Sc5Ga3N8 (P4mm) by GGA-PBEsol => θD from the mean sound velocity 778.7 K